Computed values

We ran HSE06 on r2SCAN+rVV10 geometries on an unsupported 8-cation-layer ZrO$_{2}$ (100) slab cleaved from the tetragonal P42/nmc phase (indices referred to a 3.6 × 3.6 × 5.2 Å cell, 1 O adsorbed as peroxide per 37 Å² surface cell on each side) (remark: not checked against measurements; it may have no barrier to the lower form; only metastable) and found that its E$_{surf}$ (mean of both faces, relative to the crystal and free O2 at 0 K) is 1.59 J m⁻², its E$_{form}$ from bulk monoclinic P21/c and free molecular O$_{2}$ at 0 K is 561.0 meV per cation and its abs. face-to-face vacuum-level offset is 0.00 eV.
When a free-standing (100) film of 6 cation layers cut from polar orthorhombic (Pca21) HfO2 (polar axis c, with 2 × (O replaced by 2 F) on each face per 25 Å² cell) is calculated with PBEsol on r2SCAN+rVV10 geometries (remark: not checked against measurements), the E$_{surf}$ (mean of both faces, relative to the crystal and free HF and H2O at 0 K) is -1.01 J m⁻², the excess energy over the bulk monoclinic (P21/c) polymorph and free HF and H$_{2}$O molecules at 0 K is -206.7 meV per cation, the bulk energy difference ΔE, parent phase minus monoclinic (P21/c) phase is 60.0 meV per cation, the E(products) − E(reactants) per O replaced by 2 F when the clean slab reacts with HF and liberates H$_{2}$O is -2.088 eV and the abs. face-to-face vacuum-level offset is 0.00 eV.
When a free-standing (111) film of 3 cation layers cut from polar orthorhombic (Pca21) Hf0.5Zr0.5O2 (polar axis c, Hf and Zr in alternate planes, 1×2 cell, with 1 × (O²⁻ added on the positive face and O²⁻ taken off on the negative face) per 91 Å² cell) is calculated with r2SCAN on r2SCAN+rVV10 geometries (remark: not checked against measurements), the E$_{surf}$ (mean of both faces) is 1.32 J m⁻², the energy difference E − E$_{m}$ (m: bulk monoclinic P21/c phase) is 680.2 meV per cation, the bulk energy difference ΔE, parent phase minus monoclinic (P21/c) phase is 54.6 meV per cation, the reaction energy per pair of charges placed on the surfaces, relative to the clean slab (negative if favourable) is -0.324 eV and the E$_{vac}$ at the face with positive polarisation charge referenced to E$_{vac}$ at the face with negative polarisation charge is 0.16 eV.